Simulation summary

With vdW-DF-C09, we obtain for the Ir<sub>Co</sub> defect (site 1 of 3) in rhombohedral Rh<sub>2</sub>Co<sub>5</sub> (R-3m, rhombohedral) (20% Ir doping) a density of states within about 0.4 eV of the Fermi energy of 1.320 states/eV per atom, a spin polarization near the Fermi level of -23.06 %, a net spin magnetic moment per cell of 7.135 μ_B and a highest spin moment of any atom of 1.712 μ_B.
Calculations on Ti3Ru3Ir2PtSn3 (Imm2) with MACE-MPA-0 (machine-learned potential) yield a formation energy per atom of -0.6 eV/atom.
With HSEsol, we obtain for the (110) surface of Mg4RhNi (P4/mmm) (4.4 Å film) (remark: doubtful: it includes the strain energy of another functional's geometry) an E<sub>surf</sub> of 1.3 J m⁻².
With rVV10, we obtain for a neutral Se vacancy (site 1 of 9) in Pt5SSe9 (P3m1) (45-atom cell, from the pure elements) an E<sub>f</sub> of 1.6 eV.
With HSE06, we obtain for Pb substituting for Sr in Sr2CuO3 (Immm) (1 in 10) a density of states within about 0.4 eV of the Fermi energy of 0.095 states/eV per atom.
Calculations on a (010)-oriented film of OsTe<sub>2</sub> (about 13 Å thick, with sulfur in place of the outermost tellurium) with r²SCAN yield an electron affinity χ of 4.8 eV.
With LDA, we obtain for tetragonal Ba<sub>3</sub>IrO<sub>7</sub> (P4/mbm, tetragonal) a density of states within about 0.4 eV of the Fermi energy of 0.733 states/eV per atom, a spin polarization near the Fermi level of 5.61 % and a highest spin moment of any atom of 0.224 μ_B.
Calculations on the (11-20) surface of CrNbCN (R3m) (4.6 Å film) with r²SCAN (remark: doubtful) yield an E<sub>surf</sub> of 3.0 J m⁻².
Calculations on the Fe<sub>Zn</sub> defect (site 4 of 4) in trigonal HgZn<sub>2</sub>Se<sub>3</sub> (P3m1, trigonal) (substituted fraction x = 1/12) with r2SCAN+rVV10 (remark: doubtful: the moment doesn't fit the electron count, so bands are partly filled on this k-mesh) yield a net spin magnetic moment per cell of 4.221 μ_B and a highest spin moment of any atom of 3.491 μ_B.
With r2SCAN+rVV10, we obtain for the Ga<sub>Ge</sub> defect (site 6 of 8) in monoclinic Ge<sub>8</sub>SSe<sub>5</sub>Te<sub>2</sub> (Pm, monoclinic) (substituted fraction x = 1/16) a substitution energy E<sub>sub</sub> of 0.2 eV.
With r2SCAN+rVV10, we obtain for the neutral Te<sub>Pd</sub> defect (site 3 of 5) in tetragonal CrPd<sub>14</sub>Te (P4/mmm, tetragonal) (32 atoms per supercell) (remark: doubtful) a net spin magnetic moment per cell of 6.608 μ_B.
Calculations on monoclinic NbW<sub>3</sub>S<sub>3</sub>Se<sub>5</sub> (Pm, monoclinic) with r2SCAN+rVV10 yield a unit-cell edge length a of 5.703 Å, a unit cell dimension b of 3.293 Å and a cell parameter along the c axis of 12.81 Å.
Calculations on a neutral Y-on-In antisite in BaYIn2 (P4/mmm) (32-atom cell) with r2SCAN+SOC yield a density of states within about 0.4 eV of the Fermi energy of 0.716 states/eV per atom.
With BEEF-vdW, we obtain for a neutral Hf-on-Ti antisite (site 2 of 2) in HfTi4MoN6 (C2/m) (36-atom cell, from the pure elements) (remark: doubtful: it includes the strain energy of another functional's geometry) an E<sub>f</sub> of 0.1 eV.
With GGA-PBEsol, we obtain for Au substituting for Ir in V6IrNi (Pm-3) (1 in 4) a substitution energy E<sub>sub</sub> of 1.8 eV.
Calculations on the In<sub>Ge</sub> defect in cubic Ta<sub>6</sub>AlGe (Pm-3, cubic) (substituted fraction x = 1/4) with r2SCAN+SOC yield a substitution energy E<sub>sub</sub> of 1.0 eV.
With PET-MAD-S 1.6 (machine-learned potential), we obtain for a neutral Sb-on-As antisite (site 4 of 5) in Ga2Al6As5Sb3 (Cm) (48-atom cell, from the pure elements) an E<sub>f</sub> of 0.7 eV.
Calculations on the K<sub>Zr</sub> defect in orthorhombic CaZrO<sub>3</sub> (Pnma, orthorhombic) (substituted fraction x = 1/8) with GGA-PBEsol yield a substitution energy E<sub>sub</sub> of 13.3 eV.
With r²SCAN, we obtain for monoclinic RuRhCr<sub>2</sub>P<sub>4</sub> (Pm, monoclinic) (remark: not the ground state; doubtful: it relaxed to a cell whose proportions differ from the given one's by over 8%) a net magnetic moment μ of 0.6 μ_B/atom.
Calculations on the neutral V<sub>Te</sub> defect (site 2 of 3) in trigonal HfZr<sub>2</sub>Se<sub>3</sub>Te<sub>3</sub> (P3m1, trigonal) (36-atom cell, μ<sub>i</sub> = μ<sub>i</sub>(pure element)) with optB88-vdW (remark: doubtful: it includes the strain energy of another functional's geometry) yield an E<sub>f</sub> of 2.9 eV.
With GGA-PBEsol, we obtain for a (110)-oriented film of Sc<sub>2</sub>RuSn (~9 Å thick, indexed on the ordered crystal's axes) an E<sub>vac</sub> − E<sub>F</sub> of 4.0 eV.
Calculations on the Pb<sub>Ga</sub> defect in tetragonal LaYPd<sub>5</sub>Ga<sub>2</sub> (P4/mmm, tetragonal) (substituted fraction x = 1/8) with r²SCAN yield a substitution energy E<sub>sub</sub> of 1.2 eV.
With GGA-PBEsol, we obtain for rhombohedral Na<sub>4</sub>BaAs<sub>2</sub> (R-3m, rhombohedral) a hole conductivity effective mass (directional harmonic mean) of 0.615 mₑ, an arithmetic mean of the Voigt and Reuss shear moduli of 17.62 GPa, a Hill Young's modulus E<sub>H</sub> of 43.70 GPa, a stiffness matrix element C11 of 59.65 GPa and a stiffness matrix element C12 of 19.48 GPa.
With HISS, we obtain for the (010) surface of TaPd2 (Immm) (7.7 Å film) a theoretical band gap of 0.0 eV.
Calculations on the neutral As<sub>S</sub> defect (site 1 of 2) in monoclinic Sc<sub>8</sub>As<sub>4</sub>S<sub>3</sub> (C2/m, monoclinic) (30 atoms per supercell) with r²SCAN yield a density of states within about 0.4 eV of the Fermi energy of 0.388 states/eV per atom.
With MACE-MPA-0 (machine-learned potential), we obtain for tetragonal YCoSb<sub>2</sub> (P4/nmm, tetragonal) a volume per atom of 22 Å^3/atom.
Calculations on a neutral Pt-on-Ga antisite (5-fold site) in SrPtGa6 (P4/mmm) (32-atom cell) with r²SCAN yield an average outward relaxation of the first-neighbor shell around the defect of -0.063 Å and a largest atomic shift in the host crystal of 0.068 Å.
With HSE06, we obtain for cubic Rb<sub>3</sub>Bi a theoretical minimum direct band gap of 0.604 eV.
Calculations on a sheet of Sn2Se3 (R-3m) (3 layers) with HSE06+D3(BJ) yield a density of states within about 0.2 eV of the Fermi energy of 0.295 states/eV per atom.
Calculations on orthorhombic FeMn<sub>6</sub>Pd (Pmm2, orthorhombic) with MACE-MPA-0 (machine-learned potential) yield a volume per atom of 12 Å^3/atom.
With vdW-DF3-opt2, we obtain for Si substituting for Sb in NaGeSb (P63mc) (1 in 8) (remark: doubtful: it includes the strain energy of another functional's geometry) a substitution energy E<sub>sub</sub> of 0.7 eV.
With GGA-PBEsol, we obtain for the Rh<sub>Co</sub> defect in cubic MgTaRuCo (F-43m, cubic) (substituted fraction x = 1/8) a density of states within about 0.4 eV of the Fermi energy of 0.304 states/eV per atom.